Simulation summary

CCSD(T)//ωB97X-D3(BJ) predicts that the gas-phase dissociative electron attachment e⁻ + Me2SO2 → CH3SO2 + CH3⁻ (parent molecule: dimethyl sulfone) (remark: not checked against measurements) has a thermochemical threshold at 0 K of 2.97 eV.